Calculated properties

a CuInP2S6-type monolayer of CuLaP2S6, in a form with no polar shift, on its own relaxed lattice; r2SCAN+rVV10 (remark: not checked against measurements); energy measured from the polar state: 264.09 meV per 10-atom cell
the aqueous oxidation of the Ge-Sn bond of Ge(OH)3-SnH3 (a cluster model of GeSn) by peracetic acid, 3 further explicit waters, etchant at 1 mol/L, multistep oxidation; r2SCAN-D4/SMD//B3LYP-D4 (remark: this method missed its lab check; the change with temperature is unreliable); log10 of the Eyring rate constant per bond (s⁻¹) at 80 °C and 1 M etchant: 1.0
amorphous InGaZnO4 (cooled at 270 K/ps), Ga atom (bonded to 4 O; 3.37 Å from the defect) at interstitial H (charge +1; as a hydroxyl; nearest metals Zn at 2.3 Å, Zn at 2.5 Å, Ga at 2.7 Å, Ga at 3.0 Å and In at 3.0 Å); DFT-r2SCAN (remark: such values missed their lab check; a learned potential made the glass); gallium-71 quadrupolar coupling C_Q: -17.2 MHz; quadrupole asymmetry parameter η: 0.80
pristine InP (110) facet, F atom (bonded to In of the surface) of the adsorbed product of the step WF6 → WF5* + F*, areal coverage of 0.68 per square nanometer; PBEsol ΔSCF on r2SCAN+rVV10 geometries (remark: not checked against measurements; the product may have lower forms); F 1s XPS chemical shift referenced to the F atom bonded to W in the free WF₆ molecule: -5.87 eV
amorphous Al2O3 between W(110) electrodes, mean line of the regular W atoms inside the electrode in a stack; r2SCAN ΔSCF (remark: one small model of the interface; the stack has a lower, rebuilt form); W 4f7/2 BE (vs. E_F, calibrated to one measured line): 31.10 eV
single F atom adsorbed on free-standing puckered GeSe monolayer; r2SCAN+rVV10 + spin-orbit coupling (remark: such values missed their lab check); transition level ε(+1/-1) measured from the VBM: 0.50 eV; transition level ε(+1/-1) measured down from the CBM: 1.07 eV; absolute (+1/-1) transition level (vacuum level = 0): -4.47 eV
Mo(100) with one Mo atom 1.4 Å below the surface replaced by Hf; rev-vdW-DF2 (remark: this method missed its lab check on pure metals; run without spin, though it may be magnetic); substitutional formation energy E_form (Hf supplied by solid hafnium, Mo removed to solid molybdenum): -0.17 eV; E_seg (vs. equivalent site 4.6 Å deep, negative when this site is preferred): -0.09 eV
tetragonal ordered AlSb₀.₅As₀.₅ (space group No. 115), substitutional I impurity at the Sb site (I(Sb)), ordered phase of the alloy; r2SCAN+rVV10; Q_Bader(I), q = +2: -0.83 e; Q_Bader(I), q = +1: -0.82 e; Q_Bader(I), q = 0: -0.87 e
α-cristobalite SiO₂(101) with a single-silanol surface concentration of 4.9 × 10¹⁴ cm⁻², reaction O-Si(SiCl3)Cl2* + H2O → O-SiCl2(OH)* + SiHCl3 (co-reactant's ligand exchange; following O-H* + Si2Cl6 → O-Si(SiCl3)Cl2* + HCl; the grafted Si is bonded to one O of the surface; SiCl3 = trichlorosilyl), simulation cell of area 1.63 nm²; HSE06-D3(BJ)//r2SCAN+rVV10 (remark: r2SCAN+rVV10 missed its lab check on barriers; a higher saddle may lie on the way; other bonds change too); E(TS) − E(adsorbed reactants): 1.87 eV; ΔE‡ relative to separated reactants: 1.18 eV; backward activation energy from the adsorbed product complex: 2.44 eV
180° domain wall of (110) orientation in HfO₂ in its polar orthorhombic Pca2_1 structure, tetragonal pattern kept, polar layers in register; HSE06 on r2SCAN+rVV10 geometries (remark: not checked against measurements); domain wall energy: 350.9 mJ/m²; wall-migration energy barrier for a single step of the entire wall, with O moving across the cation plane: 739.4 mJ/m²
α-Al2O3 (space group R-3c), Ca on Al's site next to Y on Al's site, charge 0, spin 1/2, about C1 symmetry, nucleus: Y with 8 O at 2.07 to 3.00 Å, part of the defect, 4.13 Å from the atom with the most spin; r2SCAN on HSE06 geometries; integrated spin magnetization in the atom's Voronoi volume: 0.012 electrons
gaseous MoO2MeCl, name: chloro(methyl)dioxomolybdenum; binary-encounter-Bethe (BEB) theory on G0W0 levels//ωB97X-D3(BJ) (remark: not checked against measurements); electron-impact ionization rate constant (Maxwellian EEDF, T_e = 2 eV): 1.6e-16 m³/s; electron-impact ionization rate constant (Maxwellian EEDF, T_e = 3 eV): 1.8e-15 m³/s; electron-impact ionization rate constant (Maxwellian EEDF, T_e = 5 eV): 1.4e-14 m³/s; electron-impact ionization rate constant (Maxwellian EEDF, T_e = 10 eV): 8.4e-14 m³/s
polar orthorhombic (Pca21) ZrO₂ with Ga on 3.12% of the cation sites and V on 3.12% of the cation sites, stress-free cell, one SQS of composition Zr₃₀GaVO₆₄, uniform +P to -P reversal, polar ↔ spacer layers; r2SCAN+rVV10 (remark: not checked against measurements); activation barrier for ferroelectric switching: 18.1 meV per formula unit; E_reversed − E_initial (dopants fixed in place): -1.0 meV per formula unit; spontaneous polarization P_s (half the switched charge along c): 45.9 μC/cm²
cubic aluminum (Al) (space group No. 225), pair of substitutional molybdenum (replacing aluminum) and interstitial hydrogen atoms, 108 atoms in the defect-free supercell; RPBE on rescaled r2SCAN geometries (remark: not checked against measurements; only an order of magnitude, with no vibrational entropy); equilibrium log₁₀[c_pair/(c_1 c_2)] in dilute solution at 100 °C (c_1 and c_2 for unpaired atoms, all concentrations per host atom): 3.3
monoclinic gallium(III) oxide (Ga₂O₃) (space group No. 12), β-Ga2O3 structure, b < c < a, β = 104°, uniaxial strain perpendicular to (010), in-plane lattice parameters fixed; DFT-r2SCAN (remark: not checked against measurements; approximate; only a few wavevectors were tested); critical true stress σ_c (elastic instability occurs first): 17.9 GPa; critical engineering tensile strain ε_c for the first lattice instability: 6.1 %
amorphous Al₂O₃ film on amorphous In₃GaZn₂O₈, O atom (bonded to 1 Al at 1.77 Å and 2 In at 2.07 to 2.15 Å; 2.5 Å from the defect's centre; 2.0 Å into the amorphous In3GaZn2O8 from the interface) at an O vacancy with added S (charge +4; 1.3 Å into the amorphous In3GaZn2O8 from the interface) in a stack; DFT-HSE06 (remark: one small model of the interface; includes a wider rearrangement of the stack; atoms move off their sites; the passivant doesn't stay bonded at the defect); ground-state IAO charge of O: -0.85 e
clean Cu(111) surface, C atom (in C8H13Pt; bonded to 3 C and Pt) of the adsorbed product of the step Pt(MeCp)Me3 → Pt(MeCp)Me2* + Me*, areal coverage of 1.14 per square nanometer; r2SCAN+rVV10 (remark: the product may have lower forms); d_min(C–C): 1.42 Å; max. C-C bond distance: 1.49 Å; C-Pt bond distance: 2.40 Å; z coordinate relative to the highest non-hydrogen atom of the slab without adsorbate: 3.9 Å
amorphous HfO2 on amorphous In3GaZn2O8, Zn atom (bonded to 4 O at 1.86 to 2.02 Å; 2.0 Å from the defect's centre; 1.9 Å into the amorphous In3GaZn2O8 from the interface) at N on O's site with added H (charge +5; spin moment 1 μB; 1.8 Å into the amorphous In3GaZn2O8 from the interface) in a stack; HSE06 ΔSCF (remark: atoms' shifts narrowly missed their lab check; one small model of the interface; the mean of any spin-split line; includes a wider rearrangement of the stack; atoms move off their sites); Zn 2p core-level shift relative to the same atom in the defect-free structure: 1.24 eV
Ge(100)-(2×1) with coadsorbed OH and H (one pair per dimer, all OH along one edge of the dimer row), band of the rock of CH3 bonded to N (mixed with the antisymmetric N-C stretch of CH3 bonded to N; the 3rd highest in wavenumber of 3 such; 6 modes per cell) at the reacting site after the step O-H* + Hf(NMe2)4 → O-Hf(NMe2)3* + HNMe2, simulation cell of 1.3 nm²; DFT-PBEsol (remark: not checked against measurements; another conformer than in r2SCAN+rVV10; the product may have lower forms); infrared intensity per cell for polarization perpendicular to the surface: 5.2 km/mol
2H-molybdenum ditelluride, Au interstitial defect (Auᵢ); r2SCAN+rVV10 with HSE06 band edges (remark: a lower state may be missing; spin-orbit coupling matters here, and is left out; less sure for a partly filled d or f shell; a charge may not be stable); transition level ε(+1/0) measured from the VBM: 0.98 eV; transition level ε(+1/0) measured down from the CBM: 0.21 eV; transition level ε(0/-1) measured from the VBM: 0.99 eV; transition level ε(0/-1) measured down from the CBM: 0.20 eV
amorphous 2:3:1 indium-gallium-zinc oxide, O atom (neighbours Ga at 1.89 Å (which has 4 O), Zn at 1.98 Å (4 O), In at 2.13 Å (4 O), Ga at 2.18 Å (5 O); 3.51 Å from the defect) at an O vacancy holding one H (charge 0; as H on metal; the missing O was bonded to 2 In and 2 Ga; nearest metals Ga at 2.0 Å, In at 2.1 Å, Ga at 2.2 Å, In at 2.2 Å and Zn at 3.4 Å); LAK on r2SCAN geometries (remark: a learned potential made the glass; it may ionize in a larger cell; this form is never the stable one in HSE06); s-projected atomic spin population (PAW sphere): 0.009 electrons; p-electron spin moment of the atom within its PAW sphere: 0.049 electrons
unsaturated bond on a Ga atom bonded to three N atoms, close to the interface of SiO₂ on the polar faces of Al₀.₂₅Ga₀.₇₅N, 0.6 Å into the Al0.25Ga0.75N from interface 1, the metal face, (0001), of Al0.25Ga0.75N against SiO2, total charge 0, reaction: among the atoms of Ga• + HF, a step that breaks F-H and forms Al-F and O-H; r2SCAN+rVV10 (remark: one path at one site in one model; an end point may not be fully relaxed; not checked against measurements); energy of the initial state with respect to the neutral dangling bond plus free HF: -0.79 eV
reaction Cu(hfac)(cod)* → Cu(cyclo[CCH2CH2CHCHCH2CH2CH])(hfac)* + H* on Al/Cu-terminated θ-CuAl2(101), cod: 1,5-cyclooctadiene, hfac: hexafluoroacetylacetonate; r2SCAN+rVV10//rev-vdW-DF2 (remark: the same calculation in rev-vdW-DF2 missed its lab check; the surface itself rearranges; it probably has a faster way to split); forward activation barrier from the adsorbed reactant: 1.61 eV; TS energy vs. gas-phase reactant: -1.23 eV
amorphous indium-gallium oxide (1:5 In:Ga), Ga atom (bonded to 5 O at 1.90 to 2.14 Å), melt-quench model no. 4, without defects; DFT-r2SCAN (remark: such values missed their lab check; a learned potential made the glass); gallium-71 quadrupolar coupling C_Q: 27.0 MHz; quadrupole asymmetry parameter η: 0.43